DFT results

Q: What does r²SCAN give for Mn on Al's site at the superlattice intrinsic stacking fault on (111) in Al3Sc (space group Pm-3m) (with a shift of 1/3[-1-12]) (remark: not checked against measurements)?
A: The segregation energy (on the site nearest the fault plane, negative if bound) is -0.165 eV and the change in the fault energy per 1% of sites (estimated for a dilute random solution) is -9.4 mJ/m².